| Compound | Symmetry | Functional | Result |
|---|---|---|---|
| Sr7Bi3N2 | Cmmm, orthorhombic | r2SCAN+rVV10 | average QTAIM atomic volume of Sr 20.7 Å^3; average QTAIM atomic volume of Bi 56.3 Å^3; average QTAIM atomic volume of N 20.4 Å^3 |
| Nb3W(PO4)6 | R3, rhombohedral | r2SCAN+U | NN P–O separation 1.49 Å; NN Nb–O separation 1.94 Å; NN W–O separation 2.09 Å |